DFT results

formula	space group	theory	remark	volume [Å³/atom]
Pb5SSe2Te2	Immm	r²SCAN	-	31.1
SnTiZr	P-62m	r²SCAN	-	20.9
SnAu2Ag	Cmc2_1	PBEsol	-	19.1
RbNaCuP	P21/m	MACE-MPA-0 (machine-learned potential)	-	27.0
RuPt2	I4/mmm	OFR2	-	14.5
Zn4Cd2STeSe4	Cm	Stillinger-Weber (force field)	-	24.9
Hf2SnSe6	C2/m	HSE06+D3	-	26.2
Zr2Fe8SiGe3	Amm2	HSE06	doubtful	14.6